Relaxed structures from a DFT study of these cases:
- interstitial Cl in CuAl (C2/m)
- off-center Cl on Al's site in CuAl (C2/m)
- off-center Cl on Cu's site in CuAl (C2/m)
- Cl at a vacancy of Cu near Cu on Al's site in CuAl (C2/m)
- Cl at a vacancy of Al near Al on Cu's site in CuAl (C2/m)

They can include metastable forms and reference structures, such as a clean host or a free molecule. Learned potentials proposed many of the starting structures, and made any amorphous part.

A periodic cell (Al120ClCu119), relaxed in r2SCAN:
240
Lattice="-8.0556 -12.1939 -5.623 -8.0556 12.1939 -5.623 15.8991 0 -5.6252" pbc="T T T"
Al -0.222 0.001 -16.823
Cu -2.332 0 -15.448
Al -0.114 -0.003 -14.108
Al 3.81 -0.003 -14.053
Al -2.164 -2.05 -14.029
Al -2.173 2.051 -14.019
Al 1.795 -2.058 -13.835
Al -4.203 -0.001 -13.807
Al 1.792 2.055 -13.837
Cu 5.712 -8.117 -12.628
Cu -0.289 -6.1 -12.59
Cu 5.699 -4.063 -12.604
Cu -0.287 -2.046 -12.559
Cu -6.293 0 -12.584
Cu 5.697 -0.001 -12.599
Cu -0.29 2.043 -12.557
Cu 5.696 4.058 -12.601
Cu -0.29 6.102 -12.59
Cu 5.7 8.083 -12.613
Cu 4.054 -6.089 -12.519
Cu -1.935 -4.072 -12.523
Cu -7.93 -2.029 -12.529
Cu 4.051 -2.034 -12.531
Cu -1.96 0 -12.496
Cu -7.93 2.029 -12.526
Cu 4.048 2.028 -12.533
Cu -1.938 4.073 -12.519
Cu 4.046 6.076 -12.521
Al 0.401 -8.129 -11.268
Al 6.388 -6.088 -11.272
Al 0.411 -4.074 -11.259
Al -5.587 -2.03 -11.269
Al 6.393 -2.033 -11.275
Al -11.558 -0.001 -11.276
Al -5.588 2.031 -11.268
Al 6.392 2.029 -11.274
Al 0.408 4.073 -11.263
Al 6.391 6.075 -11.263
Al 0.403 8.13 -11.268
Al 6.292 -10.065 -11.195
Al 3.318 -8.132 -11.21
Cu 7.84 -8.109 -11.245
Al -2.677 -6.099 -11.218
Cu 1.859 -6.103 -11.244
Cu -4.133 -4.063 -11.241
Al 3.307 -4.065 -11.219
Cu -10.127 -2.033 -11.245
Al -2.689 -2.037 -11.204
Cu 1.862 -2.038 -11.238
Al -8.672 0 -11.218
Cu -4.145 0 -11.229
Al 0.412 -0.001 -11.239
Al 3.309 -0.002 -11.217
Cu -10.125 2.033 -11.244
Al -2.692 2.037 -11.201
Cu 1.861 2.035 -11.24
Cu -4.137 4.068 -11.239
Al 3.306 4.06 -11.219
Al -2.681 6.101 -11.217
Cu 1.857 6.098 -11.244
Al 3.316 8.126 -11.214
Cu 7.843 8.094 -11.24
Al 6.321 10.056 -11.231
Cu -0.338 -6.104 -9.957
Cu -6.331 -4.058 -9.967
Cu 5.648 -4.058 -9.963
Cu -12.325 -2.024 -9.961
Cu -0.338 -2.039 -9.951
Cu -6.331 0 -9.953
Cu 5.651 -0.003 -9.966
Cu -12.324 2.021 -9.959
Cu -6.334 4.06 -9.965
Cu 5.648 4.054 -9.959
Cu -0.339 6.106 -9.959
Cu 3.998 -10.167 -9.87
Cu -1.983 -8.132 -9.896
Cu 5.643 -8.088 -9.925
Cu 3.999 -6.091 -9.887
Cu -1.988 -4.069 -9.896
Cu -7.977 -2.03 -9.893
Cu 4.008 -2.035 -9.9
Cu -14.003 -0.001 -9.868
Cu -1.992 -0.001 -9.895
Cu -7.978 2.033 -9.893
Cu -0.337 2.038 -9.949
Cu 4.01 2.032 -9.903
Cu -1.99 4.071 -9.897
Cu 3.999 6.088 -9.888
Cu -1.988 8.133 -9.895
Cu 5.646 8.091 -9.933
Cu 4.009 10.168 -9.886
Al -4.071 -8.14 -8.655
Al -10.071 -6.1 -8.663
Al 7.895 -4.067 -8.651
Al -10.068 -2.03 -8.652
Al 1.924 -2.034 -8.659
Al 7.895 0 -8.65
Al -10.068 2.03 -8.65
Al 1.926 2.028 -8.665
Al 7.896 4.066 -8.65
Al -10.073 6.102 -8.661
Al 1.912 6.106 -8.65
Al -4.083 8.152 -8.66
Al 1.906 -10.161 -8.642
Al 7.894 -8.126 -8.64
Al 1.911 -6.103 -8.649
Al -4.074 -4.056 -8.646
Al -4.077 0 -8.641
Al -4.079 4.064 -8.649
Al 7.899 8.121 -8.639
Al 1.912 10.162 -8.649
Al -6.08 -6.077 -8.451
Al -0.096 4.086 -8.456
Al -0.11 -8.137 -8.432
Al 5.88 -6.081 -8.422
Al -12.078 -4.067 -8.439
Al -0.097 -4.081 -8.449
Al 11.827 -4.107 -8.415
Al -6.092 -2.031 -8.429
Al 5.882 -2.033 -8.435
Al -0.102 -0.004 -8.446
Al 11.796 -0.004 -8.381
Al -6.093 2.032 -8.431
Al 5.882 2.03 -8.435
Al -12.081 4.063 -8.439
Al 11.813 4.105 -8.402
Al -6.087 6.083 -8.448
Al 5.879 6.081 -8.421
Al -0.109 8.14 -8.435
Al -0.108 12.193 -8.434
Al -2.123 -10.173 -8.222
Al -8.079 -8.104 -8.242
Al 3.86 -8.122 -8.199
Al -2.125 -6.098 -8.22
Al 9.85 -6.105 -8.218
Al -8.11 -4.062 -8.221
Al 3.864 -4.063 -8.216
Al 9.831 -2.05 -8.227
Al -2.125 -2.033 -8.219
Al -8.111 0 -8.216
Al 3.874 -0.001 -8.231
Al -2.133 2.037 -8.232
Al 9.831 2.047 -8.222
Al -8.112 4.066 -8.22
Al 3.861 4.061 -8.215
Al -2.129 6.103 -8.223
Al 9.853 6.104 -8.216
Al -8.091 8.14 -8.229
Al 3.864 8.127 -8.205
Al -2.124 10.171 -8.22
Cu -4.208 -10.16 -6.986
Cu 1.771 -8.134 -6.97
Cu -4.21 -6.089 -6.974
Cu 1.771 -4.059 -6.959
Cu -4.21 -2.03 -6.96
Cu 0.131 -2.048 -6.957
Cu 7.758 -2.035 -6.97
Cu 1.791 -0.003 -6.99
Cu -4.214 2.035 -6.966
Cu 0.127 2.045 -6.981
Cu 7.755 2.034 -6.968
Cu 1.765 4.058 -6.955
Cu -4.215 6.094 -6.976
Cu 1.776 8.14 -6.977
Cu -4.219 10.163 -6.991
Cu -5.855 -8.1 -6.934
Cu 0.129 -6.112 -6.917
Cu -5.857 -4.059 -6.906
Cu 6.118 -4.06 -6.902
Cu 12.1 -2.055 -6.95
Cu -5.856 -0.001 -6.902
Cu 6.12 -0.002 -6.91
Cu 12.1 2.044 -6.947
Cu -5.86 4.06 -6.91
Cu 6.118 4.06 -6.905
Cu 0.13 6.119 -6.923
Cu -5.861 8.105 -6.936
Cu 13.513 -0.031 -6.621
Al -3.526 -8.133 -5.654
Al 2.475 -6.103 -5.658
Al -0.571 -0.002 -5.67
Al 8.448 0 -5.651
Cu -2.051 2.038 -5.667
Al 2.497 2.022 -5.66
Al -0.638 4.108 -5.655
Al 2.481 6.111 -5.667
Al -3.53 8.136 -5.659
Al -6.543 -10.091 -5.636
Al -0.619 -8.134 -5.596
Al -6.606 -6.09 -5.608
Cu -2.073 -6.109 -5.627
Cu -8.058 -4.064 -5.627
Al -3.517 -4.063 -5.625
Al -0.63 -4.096 -5.645
Cu 3.927 -4.063 -5.628
Al -6.603 -2.032 -5.599
Cu -2.053 -2.024 -5.635
Al 2.474 -2.024 -5.633
Al 5.378 -2.032 -5.596
Cu 9.912 -2.043 -5.626
Cu -8.057 -0.002 -5.624
Al -3.5 0.005 -5.633
Cu 3.937 -0.004 -5.64
Al -6.6 2.028 -5.599
Al 5.382 2.03 -5.596
Cu 9.909 2.046 -5.622
Cu -8.056 4.056 -5.625
Al -3.525 4.066 -5.632
Cu 3.933 4.066 -5.631
Al -6.601 6.085 -5.606
Cu -2.075 6.113 -5.628
Al -0.618 8.137 -5.598
Al -6.549 10.089 -5.629
Al 11.285 0.003 -5.528
Cu 0.181 2.153 -4.457
Cu -4.275 -6.108 -4.35
Cu 0.127 -2.122 -4.393
Cu 1.719 0.005 -4.354
Cu -5.917 -8.116 -4.264
Cu 0.077 -6.097 -4.28
Cu -5.918 -4.065 -4.279
Cu 1.752 -4.095 -4.341
Cu -4.249 -2.019 -4.31
Cu 7.717 -2.031 -4.339
Cu -5.922 -0.001 -4.273
Cu 6.068 -0.001 -4.27
Cu -4.242 2.017 -4.306
Cu 7.718 2.03 -4.337
Cu -5.915 4.058 -4.279
Cu 1.772 4.108 -4.347
Cu -4.274 6.106 -4.35
Cu 0.081 6.103 -4.284
Cu -5.913 8.112 -4.262
Al -2.021 2.274 -3.162
Al -2.026 -2.229 -3.112
Al 3.947 -0.005 -3.051
Al 1.898 -1.986 -2.801
Al 1.949 2.014 -2.823
Cl -0.893 0.243 -2.715
Cu 2.226 0.004 -1.23
